vanadium diboride (No. 166) (+0.8% axial strain in the [0001] direction) was studied in WC, where its average DOS within approximately ±0.2 eV of the Fermi level equals 0.204 states/eV per atom.

Within HSE12s, Mo4 Ru1 V1 (No. 123) is found to have an average DOS within approximately ±0.2 eV of the Fermi level of 0.618 states/eV per atom.